Computed values

At the r2SCAN level, substitutional Cl at the O site in low-density amorphous InGaZnO4 (ρ = 5.53 g/cm³) (at an O site originally bonded to Zn at 2.07 Å, In at 2.09 Å, In at 2.15 Å, Zn at 2.17 Å) (remark: a learned potential made the glass; not checked against measurements; one site in one model) shows an O-vacancy filling reaction energy vs. ½Cl2 (q_empty = 0, q_filled = +1, EF at CBM, favorable below zero) of -2.05 eV and an O-vacancy filling reaction energy vs. ½Cl2 (q_empty = +2, q_filled = +1, EF at CBM, favorable below zero) of -1.77 eV.